| Compound | Symmetry | Functional | Maximum thickness-shear-mode (TSM) coupling coefficient k² [%] | Thin-film piezo coefficient e31f (max.) [C/m²] | max. energy harvesting FoM [GPa] |
|---|---|---|---|---|---|
| Ta2Ir2GaSb | No. 122 | DFT (r2SCAN) | 0.7 | 0.44 | 0.86 |
| KNiP3O9 | No. 146 | r2SCAN+U and HSE06 | 0.6 | 0.12 | 0.37 |
| GaSnMoO6 | No. 102 | r2SCAN+U and HSE06 | 0.2 | 0.24 | 0.25 |
| Ag2MgSnS4 | No. 82 | DFT (r2SCAN) | 7.9 | 0.40 | 2.2 |
| K2Cu(CO3)2 | No. 43 | r2SCAN and HSE06 | 4.1 | 0.51 | 5.4 |
| Rb3SbS3 | No. 198 | r2SCAN+rVV10 and r2SCAN | 0.3 | 0.04 | 0.03 |
| Pr3Sb5O12 | I-43m | DFT (r2SCAN) | 1.0 | 0.29 | 0.47 |
| La3Cu3Bi4 | No. 220 | r2SCAN+rVV10 and r2SCAN | 0.9 | 0.36 | 0.5 |
| TeSe2 | No. 4 | r2SCAN+rVV10 and r2SCAN | 30.2 | 1.04 | 5.4 |
| MgGa2TeSe3 | No. 1 | r2SCAN+rVV10 and r2SCAN | 1.3 | 0.20 | 0.46 |
| Ca2GaAlO5 | No. 46 | DFT (r2SCAN) | 3.7 | 0.89 | 6.1 |
| YBi2ScO6 | R3 | DFT (r2SCAN) | 54.5 | 5.29 | 51.5 |
| LiH2PO3 | Pna21 | DFT (r2SCAN) | 1.9 | 0.20 | 1.0 |
| ZnIn3AsTe4 | P1 | r2SCAN+rVV10 and r2SCAN | 0.5 | 0.12 | 0.13 |
| SrCo2V2O8 | No. 110 | r2SCAN+U and HSE06 | 1.9 | 0.12 | 0.13 |
| Cu2CdSiSeS3 | Cm | DFT (r2SCAN) | 2.5 | 0.30 | 1.0 |
| B2CS | I-42d | DFT (r2SCAN) | 3.6 | 0.88 | 9.4 |
| HgCdTe2 | No. 8 | r2SCAN+rVV10 and r2SCAN | 0.3 | 0.11 | 0.1 |
| BaMn(SO4)2 | No. 150 | r2SCAN+U and HSE06 | 1.0 | 0.19 | 0.49 |
| Dy3NiGaS7 | P63 | r2SCAN and HSE06 | 3.2 | 0.47 | 1.7 |
| Sr2MnGe2O7 | P-421m | r2SCAN+U and HSE06 | 0.0 | 0.08 | 0.1 |
| La2CuAlS5 | No. 36 | DFT (r2SCAN) | 3.1 | 0.85 | 3.6 |
| GaSiAsS | No. 156 | r2SCAN+rVV10 and r2SCAN | 0.3 | 0.12 | 0.18 |
| BaAs2 | Pc | r2SCAN+rVV10 and r2SCAN | 1.6 | 0.33 | 0.57 |